V4Rh4Ga2BiSb (I-4, #82) by PET-MAD-S 1.6 (machine-learned potential) → lowest optical phonon at the zone centre (negative if imaginary) 73.42 cm⁻¹